Calculated properties

A neutral F vacancy (V_F) (site 3 of 4) in F₄H₅InNO (space group No. 2) (supercell size: 24 atoms) was studied in mBJ, where its calculated largest E_g near the Fermi energy equals 6.184 eV and its calculated energy gap between occupied and unoccupied states equals 0.000 eV.
Within r²SCAN-L, the (001) surface of TaRh (space group P4/nmm) (6.0 Å film) is found to have a γ_surf of 3.12 J m-2.
Within r2SCAN meta-GGA, CuO₂Rb(100) (space group No. 15) (9.6 Å thick film) is found to have an E_vac − E_CBM of 4.63 eV.
The (100) surface of ZrIn2Al (space group I4/mmm) (4.1 Å film) was studied in DFT (PBEsol), where its workfunction equals 4.01 eV.
Within r2SCAN meta-GGA, ordered Ag₂Te₀.₅Se₂.₅(110) (space group No. 87) (6.2 Å thick film) is found to have a γ_surf of 0.45 J m-2.
ordered AgTe₀.₅S₀.₅(100) (space group No. 36) (4.4 Å thick film) was studied in HSE12s, where its calculated E_g equals 2.01 eV.
Within HSE06 hybrid DFT, a substitutional Bi impurity at the Sb site (Bi_Sb) in double perovskite Ba₂O₆SbY (1/4 substitution) is found to have a calculated largest E_g near the Fermi energy of 3.922 eV and a calculated energy gap between occupied and unoccupied states of 3.922 eV.
A substitutional Te impurity at the Mo site (Te_Mo) in vanadyl molybdate (VMoO₅) (space group No. 85) (1/4 substitution) was studied in PBEsol+DMFT, where its largest paramagnetic-state d-shell local moment at long times equals 0.326 μ_B and its max. instantaneous d moment equals 1.531 μ_B.
Within r2SCAN meta-GGA, MoTa₃W₂(112̄0) (space group No. 156) (6.8 Å thick film) is found to have a γ_surf of 3.01 J m-2.
A substitutional Al impurity at the Si site (Al_Si) (site 1 of 3) in Co₂MoSi₃ (space group No. 160) (1/12 substitution) was studied in r²SCAN+rVV10, where its energy of substitution equals 0.58 eV.
Within vdW-DF3-opt2, ordered Ta₁.₅Nb₁.₅Pt (space group No. 155) is found to have a DOS near E_F (about ±0.2 eV) of 1.184 states/eV per atom.
Within DFT (PBEsol), Cu₂Mg₄Ni (space group No. 166) is found to have a DOS near E_F (about ±0.4 eV) of 0.391 states/eV per atom.
MoTa₈V₃ (space group No. 107) was studied in DFT (PBEsol), where its bulk modulus equals 208 GPa.
A substitutional As impurity at the Sn site (As_Sn) in Fe₂O₆SnTl (space group No. 146) (1/4 substitution) was studied in DFT-LDA (remark: doubtful: it includes the strain energy of another functional's geometry), where its energy of substitution equals 2.12 eV.
Al₂LaNiRu (space group No. 129) was studied in PBEsol+DMFT, where its largest paramagnetic-state d-shell local moment at long times equals 0.081 μ_B, its max. instantaneous d moment equals 1.421 μ_B and its mass enhancement factor equals 1.101.
Within HSE06 hybrid DFT, a freestanding sheet of PbS₂Sn (space group No. 14) (1L) is found to have a calculated lowest direct band-gap energy E_dir of 2.344 eV.